r2SCAN meta-GGA gives CuRh4V3 (space group Pmma) a nearest neighbours (V–Rh) of 2.54 Å and a nearest neighbours (Rh–Cu) of 2.60 Å.

r2SCAN meta-GGA predicts that CrAlSc2S6 (space group R3) has a volume of 19.1 Å³/atom.

HSE06 hybrid DFT predicts that AuScTe2 (space group Amm2) has a theoretical band gap with spin-orbit coupling of 0.00 eV.

r²SCAN+U gives FeMn4O8 (space group C2/m) a volume of 11.7 Å³/atom.

r2SCAN meta-GGA predicts that Bi3Pd3Ca (space group C2/m) has a plasma frequency of 2.94 eV, a rms Fermi velocity of 4.67 ×10⁵ m/s, a resistivity times mean free path of 28.8 ×10⁻¹⁶ Ω m², a lowest plasma frequency of 2.60 eV, a highest plasma frequency of 3.22 eV and a resistivity times mean free path along best axis of 24.9 ×10⁻¹⁶ Ω m².

r2SCAN meta-GGA predicts that Pd3RhSi4 (space group Pm) (remark: metallic, and in good metals electrons carry most of the heat) has a bulk over shear modulus of 2.30, a longitudinal sound speed of 6.02 km/s, a transverse sound speed of 3.16 km/s, a mean sound speed of 3.53 km/s, a Debye temperature of 431 K and a minimum lattice thermal conductivity of 1.2 W/(m K).

r²SCAN+rVV10 shifted to the HSE06 gap gives C10H18N2S2 (space group C2/c) a refractive index at 589 nm (at 45° from c) of 1.67, a refractive index at 589 nm (at 42° from a) of 1.80 and a refractive index at 589 nm (along b) of 2.03.

r2SCAN meta-GGA predicts that Pd9Au2Zn (space group P4/mmm) has a theoretical band gap with spin-orbit coupling of 0.00 eV.

r²SCAN+U+rVV10 gives NiC4O4·6H2O (space group P2_1/c) a nearest neighbours (H–O) of 0.98 Å, a nearest neighbours (C–C) of 1.21 Å, a nearest neighbours (C–O) of 1.25 Å and a nearest neighbours (Ni–O) of 2.06 Å.

r²SCAN+rVV10 predicts that C28H34CuN4O6 (space group P-1) has a net magnetic moment of 0.01 μB/atom.

r2SCAN meta-GGA predicts that HfMg14Ca (space group P-6m2) has an interband ε2 (3 eV) of 5.6 and an interband ε2 (5 eV) of 1.9.

r2SCAN meta-GGA predicts that TiNa2Se3 (space group P2_1/m) has an electron density of states mass of 4.7 m_e, an effective density of conduction states at 300 K of 2.6e+20 per cm³, a distance to the next conduction band of 0.05 eV, a hole mass of 0.87 m_e, a hole density of states mass of 1.4 m_e and an effective density of valence states at 300 K of 4.3e+19 per cm³.

r2SCAN meta-GGA predicts that L12 Ir3Pa has an interband ε2 (3 eV) of 15 and an interband ε2 (5 eV) of 15.

r²SCAN+rVV10 predicts that silicon monotelluride (SiTe) (space group C2) has a bulk over shear modulus of 2.75, a longitudinal sound speed of 2.73 km/s, a transverse sound speed of 1.35 km/s, a mean sound speed of 1.52 km/s, a Debye temperature of 144 K and a minimum lattice thermal conductivity of 0.31 W/(m K).

r2SCAN meta-GGA gives RhFeCaAs2 (space group I-4m2) an electrons per atom (filled shells, As 4p) of 3.9 and a band centre from the Fermi level (filled shells, As 4p) of -4.38 eV.

r2SCAN meta-GGA gives Y3Zn2Ga7 (space group Cmmm) a field gradient Vzz (Zn) of -0.46 ×10²¹ V/m², a field gradient's asymmetry (Zn) of 0.90, a quadrupole coupling size (Zn) of 1.35 MHz and a highest NQR line (Zn) of 0.362 MHz.

r2SCAN meta-GGA predicts that AgBaSi (space group P2_13) has a formation energy of -0.35 eV/atom.

r2SCAN meta-GGA predicts that AuNiS2 (space group P6_3/mmc) has a nearest neighbours (Au–S) of 2.30 Å and a nearest neighbours (Ni–S) of 2.30 Å.

r2SCAN meta-GGA predicts that GaZnAg4 (space group Pmm2) has a unscreened plasma energy of free electrons of 7.41 eV, a least unscreened plasma energy over polarisations of 6.72 eV, a lowest plasmon of 9.70 eV, a plasmonic quality −ε1/ε2 at 633 nm of 1.1, a sunlight absorbed by an opaque piece of 22 % and a daylight through a 10 nm film of 28 %.

r2SCAN meta-GGA predicts that ZrInCuS3 (space group Cmcm) has an electron density of states mass of 1.3 m_e, an effective density of conduction states at 300 K of 3.5e+19 per cm³, a distance to the next conduction band of 0.01 eV, a hole mass of 0.52 m_e, a hole density of states mass of 0.75 m_e and an effective density of valence states at 300 K of 1.6e+19 per cm³.

r2SCAN meta-GGA predicts that cerium diphosphide (CeP2) (space group Cc) has a magnetisation of 0.17 T.

r²SCAN+U gives RhCuAgO4 (space group Imma) an electrons per atom (filled shells, Ag 4d) of 9.6, a band centre from the Fermi level (filled shells, Ag 4d) of -2.52 eV, an electrons per atom (filled shells, Cu 3d) of 9.2, a band centre from the Fermi level (filled shells, Cu 3d) of -3.87 eV, an electrons per atom (filled shells, Rh 4d) of 6.9 and a band centre from the Fermi level (filled shells, Rh 4d) of -3.47 eV.

r2SCAN meta-GGA gives Au3Ag4Pt2 (space group P-1) a colour CIELAB (L*) of 81, a colour CIELAB (a*) of 1, a colour CIELAB (b*) of 7 and a colour CIELAB (C*) of 7.

r2SCAN meta-GGA gives AgPd2Sc4 (space group R-3m) an absorption of a small sphere in water (400 to 700 nm) of 25 μm²/μm³ and an absorption of a small sphere in water (700 to 1350 nm) of 8.1 μm²/μm³.